First-principles data

Co [P63/mmc], free-standing 1.19 nm thick (0001) film, 6 atomic layers, with 9.6 N atoms/nm² adsorbed in an ordered layer on the top face, 300 K, current along [11-20] by RPBE on rescaled PBEsol geometries (remark: not checked against measurements; for the clean film: a lower magnetic state may have been missed) -> ratio to the clean film's ballistic conductance (along the same crystal direction) 0.778
P1 Ta1 [I41md], free-standing (001) nanofilm (thickness 1.14 nm), 8 atomic planes, different top and bottom terminations (top: Ta), ordered array of 9 N adatoms per nm² on the upper surface, at 300 K, current flow in the better-conducting in-plane ⟨100⟩ direction by RPBE on rescaled r2SCAN geometries (remark: not checked against measurements; for the clean film: functionals differ widely on its moments) -> ratio to the clean film's ballistic conductance (along the same crystal direction) 0.821